Calculated properties

r2SCAN gives SnIrTe (P21/c, No. 14) an energy above hull of 2 meV/atom, a cohesive energy of 4.62 eV/atom, a density of 10.65 g/cm³ and a formation energy with spin-orbit coupling of -0.380 eV/atom.

r2SCAN gives PtGaTaO6 (P42nm, No. 102) an electron density of states mass of 0.64 m_e, an effective density of conduction states at 300 K of 1.3e+19 per cm³, a distance to the next conduction band of 0.58 eV, a hole mass of 3.5 m_e, a hole density of states mass of 8.2 m_e and an effective density of valence states at 300 K of 5.9e+20 per cm³.